DFT results

When BaRbF3 [R3c] is calculated with HSE06+BSE, the RI at 589 nm (incl. excitons) is 1.531.
When ZrGeO4 (zirconium orthogermanate) [I4_1/amd] (biaxially strained by +0.5% in the (001) plane) is calculated with HSE06+BSE, the RI at 589 nm (incl. excitons) is 2.103.
We ran HSE06+BSE on Ga3AlY4O12 [P-1] and found that its RI at 589 nm (incl. excitons) is 2.087.
We ran HSE06+BSE on SrBaKRbCl6 [R3] and found that its RI at 589 nm (incl. excitons) is 1.734.
We ran G0W0+BSE on AgBO2 (silver metaborate) [C2/m] and found that its RI at 589 nm (incl. excitons) is 1.881.
When AlBN2 [P-4m2] (pressurized to 2.5 GPa) is calculated with HSE06+BSE, the RI at 589 nm (incl. excitons) is 2.274.
When SrO (strontia) [P6_3/mmc] is calculated with HSE06+BSE, the RI at 589 nm (incl. excitons) is 1.986. In the lab, SrO (rock-salt, Fm-3m) shows a refractive index of 1.87 (at 589 nm).
We ran HSE06+BSE on BaHOI [P6_3mc] and found that its RI at 589 nm (incl. excitons) is 2.019.
We ran HSE06+BSE on AgAlS2 (silver aluminum disulfide) [P3m1] (-2.4% equibiaxial strain in (11-20), other strain components zero) and found that its RI at 589 nm (incl. excitons) is 2.975. Experiment gives unstrained AgAlS2 (chalcopyrite, I-42d) a refractive index of 2.3.
We ran HSE06+BSE on zinc-blende beryllium selenide [F-43m] (biaxially strained by +1.5% in the (001) plane) and found that its RI at 589 nm (incl. excitons) is 2.644.
When ordered Al0.125Ga0.875N [P3m1] is calculated with G0W0+BSE, the RI at 589 nm (incl. excitons) is 2.335.
We ran G0W0+BSE on InCaI3 [Cmcm] and found that its RI at 589 nm (incl. excitons) is 2.348.
We ran HSE06+BSE on CdGeTeO6 [P312] and found that its RI at 589 nm (incl. excitons) is 2.018.
When La2RbCsO4 [P-6m2] is calculated with HSE06+BSE, the RI at 589 nm (incl. excitons) is 2.055.
When P (elemental phosphorus) [R-3m] (pressurized to 2 GPa) is calculated with HSE06+BSE, the RI at 589 nm (incl. excitons) is 2.929. In experiments on P (white, I-43m) at ambient pressure, the refractive index is 2.144 (at 589 nm, 298 K).
We ran HSE06+BSE on KInS2 [R3m] (on the lattice of TlInS2) and found that its RI at 589 nm (incl. excitons) is 2.582.
We ran HSE06+BSE on Zn2SiO4 (zinc orthosilicate) [I-42m] (+1% axial strain along [001] at fixed cross-section) and found that its RI at 589 nm (incl. excitons) is 1.825. Measurements on unstrained Zn2SiO4 (willemite, R-3) find a refractive index of 1.69 (at 589 nm, single value).
We ran HSE06+BSE on BaSr2CaS4 [P2/m] and found that its RI at 589 nm (incl. excitons) is 2.392.
We ran HSE06+BSE on LaLuY2O6 [Pm] (-0.5% uniaxial strain along [100]) and found that its RI at 589 nm (incl. excitons) is 2.149.
We ran G0W0+BSE on AlN (aluminium nitride) [F-43m] (strained +3.38% in shear between [110] and [001]) and found that its RI at 589 nm (incl. excitons) is 2.235. In the lab, unstrained AlN (wurtzite, P63mc) shows a refractive index of 2.15 (300 K, infrared).
When GaSeH [P1] is calculated with G0W0+BSE, the RI at 589 nm (incl. excitons) is 2.486.
We ran HSE06+BSE on La2O2BrI [P4mm] and found that its RI at 589 nm (incl. excitons) is 2.183.
We ran HSE06+BSE on FrGaO2 [I-42d] (-2.4% biaxial strain in the (001) plane) and found that its RI at 589 nm (incl. excitons) is 2.005.
We ran HSE06+BSE on cubic potassium tantalum oxide (strained +3.6% in shear between [001] and [110]) and found that its RI at 589 nm (incl. excitons) is 2.350. In experiments on unstrained KTaO3 (cubic perovskite, Pm-3m), the refractive index is 2.24 (at 633 nm, 298 K).
We ran HSE06+BSE on zinc-blende ZnS and found that its RI at 589 nm (incl. excitons) is 2.521. When it is measured, the refractive index is 2.36 (cubic, polycrystal, at 600 nm, CVD, hot isostatically pressed, multispectral grade).
We ran HSE06+BSE on CaTa2O6 [P4/mmm] (on the lattice of SrTa2O6) and found that its RI at 589 nm (incl. excitons) is 2.307.
When beta-NaFeO2-type magnesium silicon nitride (biaxially strained by +0.8% in the (001) plane) is calculated with HSE06+BSE, the RI at 589 nm (incl. excitons) is 2.151.
When normal spinel magnesium aluminum oxide (+2.4% axial strain along [111] at fixed cross-section) is calculated with HSE06+BSE, the RI at 589 nm (incl. excitons) is 1.786. As measured, unstrained MgAl2O4 (spinel, Fd-3m) has a refractive index of 1.72 (visible light).
We ran HSE06+BSE on ZrBi2BaO6 [R-3] and found that its RI at 589 nm (incl. excitons) is 2.334.
When Al2SSe2 [Imm2] is calculated with HSE06+BSE, the RI at 589 nm (incl. excitons) is 2.540.
We ran HSE06+BSE on SrCa2Br6 [P-62m] and found that its RI at 589 nm (incl. excitons) is 2.157.
When Y2O2BrI [P4mm] is calculated with HSE06+BSE, the RI at 589 nm (incl. excitons) is 2.277.